We ran r²SCAN with spin–orbit coupling on AlNaSi in P4/nmm (remark: The undoped crystal's own electrons and holes change the coefficient by 10 μV/K or more up to 10²¹ per cm³ at 300 K, up to 10²¹ at 600 K and up to 10²¹ at 900 K, and the second set's often at heavier doping and lower temperature too. Those values hang on the overlap, and on giving electrons and holes the same relaxation time. r2SCAN can close a real gap. HSE06 gives these bands no gap) and found that its intrinsic carrier conc. (T = 300 K) is 2.2e+20 cm⁻³, its intrinsic carrier conc. (T = 600 K) is 2.7e+20 cm⁻³ and its intrinsic carrier conc. (T = 900 K) is 3.3e+20 cm⁻³. We ran HSE06 with spin–orbit coupling on SnAu2BaS4 in C2221 and found that its intrinsic carrier conc. (T = 900 K) is 6e+15 cm⁻³.